{"compound": "RP-phase Ba2SnO4", "system": "stress-free, space group I4/mmm, the ideal Ruddlesden-Popper cell's axes a ≤ b", "method": "LDA", "remark": "the same calculation in r2SCAN+rVV10 missed its lab check", "soft-mode frequency along the a axis [cm-1]": 120, "soft-mode frequency (E ∥ b) [cm-1]": 120, "c-axis soft-mode frequency [cm-1]": 164, "soft-mode share of the a-axis lattice permittivity": 0.52, "relative weight of the soft mode in the phonon part of the permittivity (E ∥ b)": 0.52, "c-axis soft-mode contribution normalized to the c-axis ionic dielectric constant": 0.53}
{"compound": "non-crystalline SiO2 with 4.1 surface OH groups per square nanometer", "system": "reaction O-H* + Ru(cymene)(chd) → O-Ru(chd)(cymene·H)* (Ru(cymene)(chd) = (1,3-cyclohexadiene)(p-cymene)ruthenium) at a full inhibitor layer of acetic acid (bound by AcOH + OH* → C2H3O2* + H2O; 3.4 per nm²), 1.45 nm² cell", "method": "r2SCAN+rVV10", "remark": "not checked against measurements; an unconfirmed saddle; one patch of a glass that a learned potential made; the slab has a lower form", "energy of the transition state with respect to the separated reactants [eV]": 1.99, "activation energy from the adsorbed state [eV]": 2.86, "transition-state energy difference between the inhibited and uninhibited surfaces (inhibited − uninhibited, each at its best site) [eV]": 1.70}
{"compound": "amorphous Al2O3 with 9.9 HCl nm⁻² adsorbed on the clean surface", "system": "1.11 nm² cell", "method": "r2SCAN+rVV10", "remark": "a rebuilt layer, which a real surface needn't reach; from a provisional projection; one patch of a glass that a learned potential made", "mean ICOHP per H-O bond, added H with 1 O neighbors [eV]": -8.85, "mean ICOBI per H–O bond, added H with 1 O neighbors": 0.72}
{"compound": "NO + O⁺ dissociation channel of isolated NO2⁺", "method": "ωB97M-V//ωB97X-D3(BJ)", "remark": "not checked against measurements; unsure, as CCSD(T) disagrees", "D(0 K) [eV]": 7.23}
{"compound": "surface reaction between MoOF4* and AlH2* giving MoOF3* and AlH2F* on molybdenum (110)", "method": "rev-vdW-DF2", "remark": "this method missed its lab check", "activation energy relative to the separately adsorbed reactants [eV]": 0.28}
{"compound": "graphite(0001)", "system": "one impact of a neutral 14 eV Ar atom, incident at 45° from the normal, on a line that passes 1.90 Å from C at the top and 1.47 Å from C at the top, slab at 0 K, at the moment of the greatest force on the projectile", "method": "r2SCAN", "remark": "not checked against measurements; one trajectory, not a mean", "E_pot − E_pot(slab at rest, projectile at ∞) [eV]": 5.20}
{"compound": "amorphous-phase InGaZnO4", "system": "Ga atom (bonded to 4 O at 1.80 to 1.85 Å) (the lower in coupling of 2 such), defect-free, quenched sample 5", "method": "r2SCAN", "remark": "such values missed their lab check; a learned potential made the glass", "⁷¹Ga quadrupole coupling constant (C_Q) [MHz]": 11.6, "EFG asymmetry parameter η": 0.37}
{"compound": "antipolar Pbca phase of ZrO2 with Sc substituted on 6.25% of the cation sites and 1.56% of the O sites vacant for charge compensation", "system": "clamped to the polar phase's (111) plane at -2% biaxial strain, in its own lowest orientation, one quasi-random Zr30Sc2O63 cell", "method": "PBEsol", "remark": "not checked against measurements", "shortest edge length of the pseudo-cubic unit cell [Å]": 4.997, "median of the three pseudocubic lattice parameters [Å]": 5.047, "maximum pseudocubic lattice parameter [Å]": 5.199}
{"compound": "formation of Al(CH3CH(CH2)CH3)2* and I* from Al(CH3CH(CH2)CH3)2I* on the Al3Ta(110) slab terminated by Al atoms", "method": "RPBE//rev-vdW-DF2", "remark": "this method puts whole depositions too far uphill", "reaction energy with each species adsorbed separately [eV]": 0.06}
{"compound": "peroxide center from intrinsic hole trapping (q = +2) in amorphous indium-gallium-zinc oxide with a metal atom ratio of 10:1:1", "system": "on atoms within a few Å of an O site at the top of the valence band, originally bonded to Ga at 1.89 Å, In at 2.10 Å, In at 2.25 Å, In at 2.38 Å", "method": "r2SCAN", "remark": "a learned potential made the glass; not checked against measurements, and a related check on crystals missed; a single hole may be bound too weakly; one site in one model; includes a lasting rearrangement of the glass", "(2+/+) thermodynamic transition level below the conduction band edge [eV]": 0.84, "(2+/+) thermodynamic transition level above the valence band edge [eV]": 0.29}
{"compound": "4H-SiC(0001) surface functionalized with one OH at each top-layer Si site", "system": "surface C atom (bonded to O and 3 Si; 2.2 Å below the adsorbate-free surface's top heavy atom) beside reacted F2 (split into F (on Si) and HF (with H from the slab, with no bond to the surface)), coverage 1.02 per nm²", "method": "HSE06 ΔSCF on r2SCAN+rVV10 geometries", "remark": "an idealized termination; other products may be lower", "C 1s XPS peak position on a binding-energy scale zeroed at the adsorbate-free surface's vacuum level and calibrated with one measured line [eV]": 289.23, "binding energy offset of the carbon 1s photoemission peak from the substrate's own peak [eV]": 1.38}
{"compound": "La,Ti-codoped t-Hf0.5Zr0.5O2 (P42/nmc) with 6.25% La and 3.12% Ti on the cation sublattice and 1.56% of O sites vacant for charge compensation", "system": "stress-free, one quasi-random Zr15Hf14La2TiO63 cell", "method": "HSE06 on r2SCAN+rVV10 geometries", "remark": "the same calculation in r2SCAN+rVV10 missed its lab check", "ΔE relative to the polar Pca2_1 phase [meV per formula unit]": 1.7}